Simulation summary

Calculations on a C atom (bonded to 3 H and Al; one of 2 alike) of intact adsorbed AlMe3 on dried a-SiO$_{2}$ with strained, exposed Si atoms and 1.4 free OH groups per nm² (areal coverage of 0.69 per square nanometer) with PBEsol ΔSCF on r2SCAN+rVV10 geometries (remark: not checked against measurements; one small patch, and a learned potential made the glass; the surface is metastable, as it has a lower form; partly dissociated, with a bond stretched by over 18%; at best metastable, as a reacted form is lower) yield a C 1s XPS chemical shift vs. gas-phase Al(CH3)3 (its C bonded to 3 H and Al) of 0.18 eV.